Computed values

We ran r²SCAN on BeP2 (space group P21/c) (at 2.5 GPa) (remark: doubtful) and found that its electron band mass is 0.43 m0.

We ran SCAN on PbAg2GeO4 (space group I222) (at 16 GPa) and found that its electron band mass is 0.71 m0.

When ZrS3 (space group P21/m) (-1.5% uniaxial strain along [001]) is calculated with SCAN+rVV10, the electron band mass is 0.76 m0.

We ran r²SCAN on Rb2TeCl4I2 (space group #87) and found that its electron band mass is 0.66 m0.

We ran optPBE-vdW on ZnInPTe (space group R3m) (remark: doubtful: the gap is so narrow that the bands may be inverted) and found that its electron band mass is 0.03 m0.

We ran GGA-PBEsol on Mg2CdZn4O7 (space group #160) (-1.5% [0001] uniaxial strain) and found that its electron band mass is 0.16 m0.

When Sn2PtS3Se3 (space group #156) is calculated with SCAN+rVV10, the electron band mass is 0.45 m0.

We ran HSE06+D3 on GeS2 (space group P21/c) (on the lattice of SiS2) and found that its electron band mass is 0.70 m0.

When CrGaF6 (space group #148) is calculated with GGA-PBEsol, the electron band mass is 2.26 m0.

We ran r²SCAN on NaO2Cl (space group #63) and found that its electron band mass is 0.99 m0.

When AuCuBi2O2S2 (space group #115) is calculated with v2-sregTM, the electron band mass is 0.29 m0.

When Pb2CdBeS4 (space group #156) is calculated with WC, the electron band mass is 0.90 m0.

When TlIrS2 (space group #194) (using the CsIrS2 cell parameters) is calculated with HSE, the electron band mass is 0.56 m0.

When Sn5Ge3O8 (space group #99) (biaxially strained by +1.5% in the (001) plane, cell otherwise fixed) is calculated with r2SCAN+rVV10, the electron band mass is 0.27 m0.

When SrSn2Te3 (space group P-3m1) is calculated with GGA-PBEsol, the electron band mass is 0.16 m0.

We ran SCAN+rVV10 on LiZn2AlSe4 (space group #82) and found that its electron band mass is 0.19 m0.

When NiAs-type magnesium telluride (+0.5% [1-100] uniaxial strain) is calculated with GLLB-SC, the electron band mass is 0.32 m0.

We ran r²SCAN on C10H6Cl2N2S2 (space group #2) (1 GPa) and found that its electron band mass is 0.96 m0.

When MgLi2GeS4 (space group #121) is calculated with HSE (remark: doubtful), the electron band mass is 0.57 m0.

When Pb4Sn2STe5 (space group #156) is calculated with r²SCAN, the electron band mass is 0.17 m0.

We ran r2SCAN+D3(BJ) on Ag4SeF2 (space group I4/mmm) and found that its electron band mass is 0.41 m0.

We ran GGA-PBEsol on a 2D form of Ge2Bi2S5 and found that its electron band mass is 0.15 m0.

We ran GGA-PBEsol on SrHgGeSe4 (space group #40) and found that its electron band mass is 0.45 m0.

When Ag2ZnGeS2Se2 (space group #42) is calculated with r²SCAN, the electron band mass is 0.11 m0.

We ran vdW-DF2 on C26H16Se2 (space group #14) (remark: doubtful) and found that its electron band mass is 1.54 m0.

When Li2HAsS4 (space group #1) (using the Li2HPS4 cell parameters) is calculated with GAM, the electron band mass is 1.12 m0.

When monoclinic digallium trisulfide ((001) in-plane biaxial strain of +3.6%) is calculated with GGA-PBEsol, the electron band mass is 0.25 m0.

We ran r2SCAN+D3(BJ) on CS14 (space group #166) (1 GPa) and found that its electron band mass is 0.54 m0.

We ran TASK on B5PAs3Sb (space group #160) ((0001) in-plane biaxial strain of -0.5%) and found that its electron band mass is 0.29 m0.

We ran r2SCAN+D3(BJ) on C10H10Au2Cl2N2Se2 (space group #2) (remark: doubtful) and found that its electron band mass is 4.43 m0.

We ran r²SCAN on Zn2Cd3Hg3Se2Te6 (space group #1) and found that its electron band mass is 0.05 m0.

We ran r²SCAN on tetragonal strontium molybdate(VI) (12 GPa) and found that its electron band mass is 2.99 m0.